DFT results

r²SCAN+rVV10 gives C18H20CuN6O14 [P-1, no. 2] a mean Bader basin volume (Cu) of 10.0 Å³, a mean Bader basin volume (C) of 8.8 Å³, a mean Bader basin volume (O) of 15.3 Å³, a mean Bader basin volume (N) of 7.9 Å³ and a mean Bader basin volume (H) of 5.0 Å³.
r²SCAN+rVV10 predicts that C14H12BrNO2 [Pc, no. 7] has a mean Bader basin volume (C) of 10.0 Å³, a mean Bader basin volume (H) of 5.8 Å³, a mean Bader basin volume (O) of 15.6 Å³, a mean Bader basin volume (N) of 15.2 Å³ and a mean Bader basin volume (Br) of 38.7 Å³.
r²SCAN+rVV10 predicts that the cesium zinc sulfide Cs2Zn3S4 [Ibam, no. 72] has a mean Bader basin volume (Cs) of 34.1 Å³, a mean Bader basin volume (Zn) of 13.2 Å³ and a mean Bader basin volume (S) of 29.5 Å³.
DFT-r2SCAN gives BaZnSiO4 [P63, no. 173] a mean Bader basin volume (Ba) of 25.0 Å³, a mean Bader basin volume (Zn) of 11.0 Å³, a mean Bader basin volume (Si) of 2.8 Å³ and a mean Bader basin volume (O) of 16.3 Å³.
r²SCAN+rVV10 predicts that C10H28N32O8 [P-1, no. 2] has a mean Bader basin volume (C) of 5.5 Å³, a mean Bader basin volume (H) of 2.5 Å³, a mean Bader basin volume (O) of 16.9 Å³ and a mean Bader basin volume (N) of 12.6 Å³.
r²SCAN+rVV10 gives C6H7ClCoN2O3 [P21/c, no. 14] a mean Bader basin volume (Co) of 9.4 Å³, a mean Bader basin volume (C) of 8.3 Å³, a mean Bader basin volume (O) of 14.9 Å³, a mean Bader basin volume (N) of 12.5 Å³, a mean Bader basin volume (H) of 5.5 Å³ and a mean Bader basin volume (Cl) of 32.7 Å³.
DFT-r2SCAN gives intermetallic Sr2Pt4Al3Sn [P-4m2, no. 115] a mean Bader basin volume (Sr) of 17.8 Å³, a mean Bader basin volume (Pt) of 31.2 Å³, a mean Bader basin volume (Al) of 8.0 Å³ and a mean Bader basin volume (Sn) of 20.4 Å³.
DFT-r2SCAN gives HP-Bi2O3 [P31c] a mean Bader basin volume (Bi) of 19.2 Å³ and a mean Bader basin volume (O) of 13.9 Å³.
DFT-r2SCAN gives the nickel copper antimonide Ni6CuSb [P-6m2, no. 187] a mean Bader basin volume (Ni) of 11.1 Å³, a mean Bader basin volume (Cu) of 11.2 Å³ and a mean Bader basin volume (Sb) of 15.7 Å³.
DFT-r2SCAN gives MnPd9Sb2 [P4/mmm] a mean Bader basin volume (Mn) of 11.3 Å³, a mean Bader basin volume (Pd) of 16.0 Å³ and a mean Bader basin volume (Sb) of 16.9 Å³.
DFT-r2SCAN predicts that cubic ZrP2O7 [Pa-3, no. 205] has a mean Bader basin volume (Zr) of 10.0 Å³, a mean Bader basin volume (P) of 2.7 Å³ and a mean Bader basin volume (O) of 17.7 Å³.
DFT-r2SCAN predicts that intermetallic Sr3Au2 [R-3, no. 148] has a mean Bader basin volume (Sr) of 24.8 Å³ and a mean Bader basin volume (Au) of 46.0 Å³.
r²SCAN+rVV10 predicts that the gallium hafnium fluoride Ga2HfF6 [P-3m1, no. 164] has a mean Bader basin volume (Ga) of 24.4 Å³, a mean Bader basin volume (Hf) of 9.8 Å³ and a mean Bader basin volume (F) of 16.4 Å³.
r²SCAN+rVV10 gives BaIn2Se2S2 [Cccm] a mean Bader basin volume (Ba) of 27.2 Å³, a mean Bader basin volume (In) of 19.1 Å³, a mean Bader basin volume (Se) of 35.8 Å³ and a mean Bader basin volume (S) of 32.5 Å³.
r²SCAN+rVV10 gives the thallium telluride Tl2Te3 [Cc, no. 9] a mean Bader basin volume (Tl) of 31.7 Å³ and a mean Bader basin volume (Te) of 37.1 Å³.
DFT-r2SCAN gives intermetallic Zn4Ga7Al [P-3m1, no. 164] a mean Bader basin volume (Zn) of 15.5 Å³, a mean Bader basin volume (Ga) of 18.1 Å³ and a mean Bader basin volume (Al) of 12.8 Å³.
DFT-r2SCAN gives intermetallic W2Rh5Pt [Amm2, no. 38] a mean Bader basin volume (W) of 13.0 Å³, a mean Bader basin volume (Rh) of 14.3 Å³ and a mean Bader basin volume (Pt) of 16.4 Å³.
DFT-r2SCAN gives HfZr4Rh [C2/m] a mean Bader basin volume (Hf) of 20.2 Å³, a mean Bader basin volume (Zr) of 19.4 Å³ and a mean Bader basin volume (Rh) of 27.9 Å³.
DFT-r2SCAN gives Co2RuInC [P4/mmm] a mean Bader basin volume (Co) of 11.0 Å³, a mean Bader basin volume (Ru) of 15.2 Å³, a mean Bader basin volume (In) of 15.1 Å³ and a mean Bader basin volume (C) of 8.2 Å³.
r²SCAN+U+rVV10 predicts that RbTlCoBr4 [P21/m] has a mean Bader basin volume (Rb) of 27.9 Å³, a mean Bader basin volume (Tl) of 33.1 Å³, a mean Bader basin volume (Co) of 13.6 Å³ and a mean Bader basin volume (Br) of 38.8 Å³.
r²SCAN+U+rVV10 predicts that Tl2Ni(SeO3)2 [C2/m, no. 12] has a mean Bader basin volume (Tl) of 27.9 Å³, a mean Bader basin volume (Ni) of 12.6 Å³, a mean Bader basin volume (Se) of 15.6 Å³ and a mean Bader basin volume (O) of 15.0 Å³.
r²SCAN+rVV10 predicts that the cesium copper oxide CsCuO [Cmcm, no. 63] has a mean Bader basin volume (Cs) of 38.5 Å³, a mean Bader basin volume (Cu) of 20.9 Å³ and a mean Bader basin volume (O) of 15.7 Å³.
r²SCAN+U predicts that NaMoP2O7 [P21/c] has a mean Bader basin volume (Na) of 9.3 Å³, a mean Bader basin volume (Mo) of 12.5 Å³, a mean Bader basin volume (P) of 2.8 Å³ and a mean Bader basin volume (O) of 15.8 Å³.
DFT-r2SCAN gives La2Au4SnBi [P-3m1] a mean Bader basin volume (La) of 21.8 Å³, a mean Bader basin volume (Au) of 25.0 Å³, a mean Bader basin volume (Sn) of 25.8 Å³ and a mean Bader basin volume (Bi) of 28.7 Å³.
r²SCAN+rVV10 predicts that the rubidium plutonium titanium selenide Rb3Pu2TiSe6 [C2/m, no. 12] has a mean Bader basin volume (Rb) of 28.1 Å³, a mean Bader basin volume (Pu) of 21.8 Å³, a mean Bader basin volume (Ti) of 11.5 Å³ and a mean Bader basin volume (Se) of 36.0 Å³.
r²SCAN+rVV10 predicts that La5SnSb4 [I4/m] has a mean Bader basin volume (La) of 24.8 Å³, a mean Bader basin volume (Sn) of 44.9 Å³ and a mean Bader basin volume (Sb) of 44.9 Å³.
DFT-r2SCAN predicts that intermetallic Ga3Al [Imm2, no. 44] has a mean Bader basin volume (Ga) of 18.4 Å³ and a mean Bader basin volume (Al) of 14.2 Å³.
r²SCAN+U gives AgCoPO4 [P-1, no. 2] a mean Bader basin volume (Ag) of 18.0 Å³, a mean Bader basin volume (Co) of 9.7 Å³, a mean Bader basin volume (P) of 2.7 Å³ and a mean Bader basin volume (O) of 12.9 Å³.
DFT-r2SCAN predicts that the lithium manganese nitride Li2MnN2 [P-3m1, no. 164] has a mean Bader basin volume (Li) of 2.8 Å³, a mean Bader basin volume (Mn) of 7.5 Å³ and a mean Bader basin volume (N) of 14.1 Å³.
DFT-r2SCAN predicts that CuNiSbSe3 [P212121, no. 19] has a mean Bader basin volume (Cu) of 14.4 Å³, a mean Bader basin volume (Ni) of 13.6 Å³, a mean Bader basin volume (Sb) of 25.3 Å³ and a mean Bader basin volume (Se) of 25.2 Å³.
r²SCAN+rVV10 gives C28H32B2N8O2S4U [P-1, no. 2] a mean Bader basin volume (S) of 29.1 Å³.
DFT-r2SCAN gives intermetallic Ag2Au3Al [Cmmm, no. 65] a mean Bader basin volume (Ag) of 16.1 Å³, a mean Bader basin volume (Au) of 21.1 Å³ and a mean Bader basin volume (Al) of 6.6 Å³.